Simulation summary

LDA predicts that Al7N2P4As in R3m (remark: doubtful: it includes the strain energy of another functional's geometry) has a formation energy per atom of -0.64 eV/atom. OFR2 gives monoclinic CsRbAuF6 in Cm (remark: doubtful: it includes the strain energy of another functional's geometry) a formation energy per atom of -1.87 eV/atom.